Calculated properties

Within transition-state theory on ωB97M-V//r2SCAN+rVV10, the reaction SiCl2(g) + Cl* → SiCl3* (insertion in a surface bond) at a surface Si atom on Cl-covered Si(001)-2×1, strained by +1.5% in its plane (2.44 nm² cell) (remark: not checked against measurements) is found to have a log10 of the rate of crossing the barrier in s⁻¹ (from the gas at 1 Torr, per free site, 400 °C) of -0.8, a log10 of the rate of crossing the barrier in s⁻¹ (from the gas at 1 Torr, per free site, 600 °C) of -0.3, a log10 of the rate of crossing the barrier in s⁻¹ (from the gas at 1 Torr, per free site, 800 °C) of 0.1, a log10 of the rate of crossing the barrier in s⁻¹ (from the gas at 1 Torr, per free site, 1000 °C) of 0.4, a log10 of the rate constant of crossing the barrier in s⁻¹ (from the adsorbed state, 400 °C) of 7.9 and a log10 of the rate constant of crossing the barrier in s⁻¹ (from the adsorbed state, 600 °C) of 8.7.
Within transition-state theory on rev-vdW-DF2//r2SCAN+rVV10, the reaction O-H* + SiH2I2 → O-SiHI2* + H2 (first ligand exchange) on OH-covered a-SiO₂ with 4.1 OH sites per nm² (1.45 nm² cell) (remark: r2SCAN+rVV10 missed its lab check on barriers; a lower path may exist; one patch of a glass that a learned potential made) is found to have a log10 of the rate of crossing the barrier in s⁻¹ (from the gas at 1 Torr, per free site, 100 °C) of -7.6, a log10 of the rate of crossing the barrier in s⁻¹ (from the gas at 1 Torr, per free site, 200 °C) of -6.1, a log10 of the rate of crossing the barrier in s⁻¹ (from the gas at 1 Torr, per free site, 300 °C) of -5.1, a log10 of the rate of crossing the barrier in s⁻¹ (from the gas at 1 Torr, per free site, 400 °C) of -4.4, a log10 of the rate constant of crossing the barrier in s⁻¹ (from the adsorbed state, 100 °C) of -4.7 and a log10 of the rate constant of crossing the barrier in s⁻¹ (from the adsorbed state, 200 °C) of -1.3.